IrPtSn₄ [P4/mmm] (+1.6% equibiaxial strain in (001)) was studied in DFT-r2SCAN, where its unit-cell edge length a equals 4.610 angstrom, its lattice parameter c equals 6.306 angstrom, its mass density equals 10.68 g/cc, its mean nearest-neighbour distance equals 2.783 angstrom, its smallest first-neighbour distance of iridium equals 2.778 angstrom and its distance from Ir to its farthest first-shell neighbor equals 2.778 angstrom.
Hf2Zr4BC3 [C2] was studied in HSE12s, where its cell volume per atom equals 15.7 Å³ per atom.
Ca2SnSe2S [Imm2] (+0.75% biaxial strain in the (001) plane) was studied in rSCAN, where its cell volume per atom equals 26.1 Å³ per atom.
Within DFT-PBEsol, K₄PbSe₂SnTe₂ [Pm] is found to have an E_f of -0.81 eV atom⁻¹.
Within TM, IrRu₂W [Cmcm] (remark: doubtful: it includes the strain energy of another functional's geometry) is found to have an E_f of -0.23 eV atom⁻¹.
Within DFT-PBEsol, CoPt2Al4 [R-3m] is found to have an elastic constant C33 of 283.3 GPa, an elastic constant C44 of 82.03 GPa, a Poisson's ratio from the Hill-averaged bulk and shear moduli of 0.286, a vL (polycrystal) of 5.587 km/s, a transverse wave speed cT in a polycrystalline solid of 3.058 km/s and a Debye temperature derived from elastic moduli of 416.3 K.
Within optPBE-vdW, Ag2CdGeS3Se [Cm] is found to have an E_f of -0.39 eV atom⁻¹.
Within DFT-HSE06, CdH₆RuSr [R3m] is found to have a minimum optical phonon frequency ω_min at the Γ point (imaginary modes negative) of 99.04 1/cm.
InGaAl2N4 [P-42m] (+2% biaxial strain in the (001) plane) was studied in DFT-HSE06, where its computed band gap equals 3.07 eV.
AgTi₂ [I4/mmm] (uniaxial [001] strain of -1.5%) was studied in SevenNet-l3i5 (machine-learned potential), where its minimum optical phonon frequency ω_min at the Γ point (imaginary modes negative) equals 108.1 1/cm.
Ag₂BaMg [R-3m] was studied in HSE03, where its B0 equals 31 GPa.
Within Stillinger-Weber (force field), CdHg3SSe3 [Pm] is found to have a transverse wave speed cT in a polycrystalline solid of 1.751 km/s and a Debye temperature derived from elastic moduli of 193.9 K.
Cd₃S₂Te [I-4m2] was studied in DFT-r2SCAN, where its minimum optical phonon frequency ω_min at the Γ point (imaginary modes negative) equals 38.30 1/cm, its mean phonon thermal conductivity κph at a temperature of 300 K equals 4.883 W/(m·K), its lattice thermal conductivity perpendicular to the c axis at room temperature equals 5.591 W/(m·K) and its mean κ_lat of the monoisotopic crystal at room temperature equals 4.985 W/(m·K).
Within DFT-PBEsol, Ga₂MgTe₄ [P-42m] (remark: without LO-TO splitting) is found to have a highest Γ-point phonon frequency of 273 1/cm.
anticotunnite lithium oxide (-1.2% equibiaxial strain in (001)) was studied in PET-OMAD-S (machine-learned potential), where its E_strain equals 1.200 meV/atom and its average in-plane stress (σxx + σyy)/2 (tensile > 0) equals -2.131 GPa.
Within DFT-PBEsol, MnMoTi [Imma] is found to have a magnetization M of 0.11 μB per atom.